Computed values

gaseous MgH(NEtMe), name: (ethylmethylamido)hydridomagnesium; binary-encounter-Bethe (BEB) theory on Hartree-Fock orbitals with an ωB97M-V threshold (remark: not checked against measurements); total ionization cross section at an incident electron energy of 8 eV: 0.131 Å²; total ionization cross section at an incident electron energy of 10 eV: 0.616 Å²; total ionization cross section at an incident electron energy of 12 eV: 1.32 Å²; total ionization cross section at an incident electron energy of 15 eV: 2.84 Å²; total ionization cross section at an incident electron energy of 20 eV: 5.92 Å²; total ionization cross section at an incident electron energy of 30 eV: 10.2 Å²
substitution of Cl⁻ for H2O in [FeCl2(H2O)4]⁺ to form [FeCl3(H2O)3] in aqueous solution; ωB97M-V/SMD//B3LYP-D4 with 12 explicit outer waters (remark: this method missed its lab check; the method's mean absolute error on like measurements is 1.8 log units); log10 of the association constant at 25 °C: 2.1; ΔG° of reaction at 25 °C: -12.0 kJ mol⁻¹
dissociation of adsorbed CH3N into adsorbed CH2N and H on Mo/N-terminated β-Mo2N(001); rev-vdW-DF2 (remark: not checked against measurements); reaction energy with each species adsorbed separately: -0.19 eV
aqueous conversion of [WO2Cl(OH)3]²⁻ (distorted octahedral, singlet) to [WO3Cl(OH)]²⁻ (trigonal bipyramidal, singlet), equation balanced using liquid H2O; r2SCAN-D4/SMD//B3LYP-D4 with no outer waters (remark: not checked against measurements); standard Gibbs free energy change at 25 °C: 12.1 kJ mol⁻¹
single cobalt adatom on cobalt (0001) with nickel on a quarter of the top-layer lattice sites; RPBE (remark: the added element's arrangement is assumed); shortest interatomic distance to Co at the top of the lowest hopping barrier: 2.21 Å; adatom z coordinate at the saddle point of the easiest hop, with the clean surface's topmost atom at z = 0: 1.74 Å; Bader charge at the transition state of the lowest-barrier hop: 0.09 e; magnitude of the Hirshfeld atomic spin population N↑ − N↓ of the adatom at the easiest hop's saddle point: 2.21 μ_B
reactant complex of the gas-phase abstraction Ru(C6H6)(chd) + CH3 → Ru(cyclo[CH2CHCHCHCHCH])(C6H6) + CH4, doublet; chd: 1,3-cyclohexadiene; PBE0-D3(BJ)//ωB97X-D3(BJ) (remark: not checked against measurements); enthalpy minus the summed enthalpies of the isolated reactants, all at 298 K: -4.4 kJ mol⁻¹
w-Al0.67Sc0.33N(0001) capacitor (Al(111) electrodes, shorted, V = 0), 8 cation planes thick, ordered alloy with zigzag chains of the rarer cation, fcc Al strained to fit the film, abrupt single-domain model, with 1/3 H added for each outermost cation at its top interface, polarized toward the top interface; LDA on r2SCAN+rVV10 geometries (remark: the same calculation in HSE06 missed its lab check; an electrode reconstructed); conduction-band offset from the electrode Fermi level (P away from the interface): 0.56 eV; EC − EF at the interface that the polarisation points towards: 0.59 eV; hole barrier Φh at the interface with negative bound polarization charge: 2.18 eV; hole barrier height for polarization directed toward the interface: 2.16 eV
Ti-site Rh in amorphous Ti42Si8N50, site average; r2SCAN (remark: not checked against measurements; a learned potential made the glass; some hops don't start from their lowest state; sites were chosen for an easy hop of the host's atom); migration barrier into a neighboring Ti vacancy: 1.04 eV